Simulation summary

compound, space group, system, experiment, functional, remark, result
CsPbI3, Pm-3m, on the lattice of CsPbBr3, -, r2SCAN meta-GGA, -, ν_VRH 0.348
ScN, #225, fixed InN cell, unstrained ScN (Fm-3m): Debye temperature 721 K, rev-vdW-DF2, -, ν_VRH 0.135; longitudinal acoustic velocity (polycrystalline average) 8.086 km/s; isotropic aggregate V_S 5.254 km/s; Debye temperature derived from elastic moduli 727.8 K
YGa3N4, Pm-3m, on the lattice of ScGa3N4, -, GGA-PBE, doubtful, ν_VRH 0.277; longitudinal acoustic velocity (polycrystalline average) 7.860 km/s
cubic K2HfCl6, -, -, -, GGA-PBE, -, ν_VRH 0.286; longitudinal acoustic velocity (polycrystalline average) 2.564 km/s; isotropic aggregate V_S 1.404 km/s; Debye temperature derived from elastic moduli 150.6 K
LuB6, #221, -, -, BLYP, -, ν_VRH 0.339
cubic AlSb, -, -, "Poisson's ratio 0.33 (zincblende), Knoop hardness 4 GPa, longitudinal speed of sound 4.85 km/s (298 K), transverse speed of sound 2.84 km/s, Debye temperature 292 K", r2SCAN meta-GGA, -, ν_VRH 0.258; Vickers hardness (empirical model) 4.883 GPa; longitudinal acoustic velocity (polycrystalline average) 4.869 km/s; isotropic aggregate V_S 2.782 km/s; Debye temperature derived from elastic moduli 297.7 K
cubic GaSb, -, fixed AlSb cell, "unstrained GaSb (F-43m): longitudinal speed of sound 4.26 km/s (298 K), transverse speed of sound 2.52 km/s; unstrained GaSb (sphalerite, F-43m): Poisson's ratio 0.3; unstrained GaSb (zincblende, F-43m): Debye temperature 266 K (300 K)", r2SCAN meta-GGA, -, ν_VRH 0.215; longitudinal acoustic velocity (polycrystalline average) 4.156 km/s; isotropic aggregate V_S 2.504 km/s; Debye temperature derived from elastic moduli 266.9 K
L12 TiPt3, -, -, -, WC, -, ν_VRH 0.301; longitudinal acoustic velocity (polycrystalline average) 4.920 km/s; isotropic aggregate V_S 2.626 km/s; Debye temperature derived from elastic moduli 354.9 K